Calculated properties

Crystal & Space group & Functional & Magnetocrystalline anisotropy energy per unit volume [MJ/m³] & MCA energy [meV per magnetic atom] \\
\hline
Co$_{3}$Pd & I4/mmm & r2SCAN + SOC & -0.39 & -0.039 \\
CaZr$_{2}$Ni$_{9}$ & R-3m & r2SCAN + SOC & 0.0071 & 0.0009 \\